Calculated properties

We ran r2SCAN on hexagonal Nb7Fe3B8 (P6/mmm) and found that its Js is 0.13 T and its P(EF) is -10 %.

We ran r2SCAN on monoclinic Ce5AcN6 (C2/m) and found that its Js is 0.20 T and its P(EF) is 72 %.

When orthorhombic La2Ni5Pt5 (Pmmm) is calculated with r2SCAN, the Js is 0.20 T and the P(EF) is -41 %.

We ran r2SCAN on tetragonal PtCrTiO6 (P42nm) and found that its Js is 0.25 T and its P(EF) is 100 %.

We ran r2SCAN on orthorhombic V3Ru3Pt2 (Pmmm) and found that its Js is 0.16 T and its P(EF) is 29 %.

We ran r2SCAN on In2NpCl3F3 (Amm2) and found that its Js is 0.17 T.

When tetragonal CsRb2NpF8 (I-4m2) is calculated with r2SCAN+U, the Js is 0.096 T.

We ran r2SCAN on tetragonal Ti9Co2Ru18B8 (P4/mbm) and found that its Js is 0.17 T and its P(EF) is 1 %.

We ran r2SCAN on V4Cr3Co (Pmmm) and found that its Js is 0.14 T and its P(EF) is -27 %.

We ran r2SCAN+U+rVV10 on tetragonal Fr2CrI4 (I4/mmm) and found that its Js is 0.15 T and its P(EF) is 100 %.

When trigonal MnFe5Ge3 (P-31m) is calculated with r2SCAN, the Js is 1.16 T and the P(EF) is -43 %.

We ran r2SCAN on monoclinic Co2Ni2Ir5 (C2/m) and found that its Js is 0.70 T and its P(EF) is -15 %.

When orthorhombic NiPd3 (Pnnm) is calculated with r2SCAN, the Js is 0.42 T and the P(EF) is -67 %.

When rhombohedral CrP2S6 (R3) is calculated with r2SCAN+rVV10, the Js is 0.12 T and the P(EF) is 100 %.

We ran r2SCAN on tetragonal EuNi9Si2 (I41/amd) and found that its Js is 0.47 T and its P(EF) is 57 %.

When Fe5Pt3 (Cmmm) is calculated with r2SCAN, the Js is 1.77 T and the P(EF) is -54 %.

When trigonal KMnTc2O8 (P-3m1) is calculated with r2SCAN, the Js is 0.23 T and the P(EF) is -100 %.

We ran r2SCAN+U+rVV10 on trigonal NiMn2O8 (P-3) and found that its Js is 0.16 T.

When monoclinic Sc2CrF8 (C2/m) is calculated with r2SCAN+U, the Js is 0.33 T.

We ran r2SCAN on Sc6RhPd2 (Immm) and found that its Js is 0.019 T and its P(EF) is 6 %.

When cubic Sc6Mg2CS (Fm-3m) is calculated with r2SCAN, the Js is 0.031 T and the P(EF) is -25 %.

When triclinic MgCrV(PO4)2F2 (P1) is calculated with r2SCAN+U, the Js is 0.34 T.

When GeVF4 (Pmn21) is calculated with r2SCAN+U, the Js is 0.42 T.

When Sc2Hf2Sn2C (I4/mmm) is calculated with r2SCAN, the Js is 0.031 T and the P(EF) is -6 %.